Computed values

germanium-doped 4H-SiC (P6_3mc) with [Ge_Si] = 7.6×10²⁰ cm⁻³ (1.56% of that sublattice), periodic supercell, dopant charge state q = 0, h site next to 4 C, undoped r2SCAN cell parameters, site point group 3m, SOC not included; TASK on r²SCAN geometries (remark: not checked against measurements; another form is close in energy, and other methods may prefer it); shift of the valence band edge on doping (aligned at the host's cores): 0.006 eV; spectral weight kept by the valence band edge: 99 %; share of the valence band edge on Ge: 0.6 %; shift of the conduction band edge on doping (aligned at the host's cores): 0.013 eV; spectral weight kept by the conduction band edge: 99 %; share of the conduction band edge on Ge: 1.0 %